Calculated properties

B1WC predicts that Cs2Na2Mg4SbAs3 [#107] (-3.6% biaxial strain in the (001) plane, other dimensions held) has a theoretical VBM–CBM gap of 1.62 eV.
HSE06 predicts that TlInSeCl6 [#82] (-1.6% uniaxial strain along [001]) has a theoretical VBM–CBM gap of 2.86 eV.
HSE06 predicts that Cs4Au2BiSb [#38] has a theoretical VBM–CBM gap of 1.52 eV.
evGW@r2SCAN gives Mg3ZnO2S2 [Pmm2] a theoretical VBM–CBM gap of 3.82 eV.
vdW-DF-cx predicts that Sr2OsGa [#160] has a theoretical VBM–CBM gap of 0.00 eV.
PBE0 gives CsCuCdS2 [#67] a theoretical VBM–CBM gap of 3.87 eV.
r2SCAN predicts that Ba2Zn2SiPb [P-6m2] has a theoretical VBM–CBM gap of 0.00 eV.
PBEsol predicts that BaAgAuS2 [#67] has a theoretical VBM–CBM gap of 0.52 eV.
HSE06 predicts that B3As2Sb [#119] has a theoretical VBM–CBM gap of 1.49 eV.
HSE06 predicts that SrSn2Br5Cl [#8] has a theoretical VBM–CBM gap of 3.32 eV.
HSEsol gives PbGe [#44] a theoretical VBM–CBM gap of 0.00 eV.
r2SCAN predicts that Ga2SeS [P2/m] has a theoretical VBM–CBM gap of 1.66 eV.
PBEsol gives copper zinc silicon sulfide [#7] (+1.5% biaxial strain in the (001) plane, other dimensions held) a theoretical VBM–CBM gap of 1.49 eV. Experiment gives unstrained Cu2ZnSiS4 (α, orthorhombic) a band gap of 3.25 eV.
r2SCAN gives high-pressure clinoenstatite (magnesium metasilicate) [#15] (-1.5% biaxial strain in the (001) plane) a theoretical VBM–CBM gap of 5.61 eV. Experimentally, unstrained MgSiO3 (enstatite, Pbca) has a band gap of 8.8 eV (300 K, normal-incidence specular reflectance).
HSE06 gives half-Heusler TiPtGe [F-43m] (at 12 GPa) a theoretical VBM–CBM gap of 1.74 eV.
PBEsol predicts that AlInGa2S4Se2 [P1] (remark: doubtful: it relaxed to a cell whose proportions differ from the given one's by over 8%) has a theoretical VBM–CBM gap of 0.58 eV.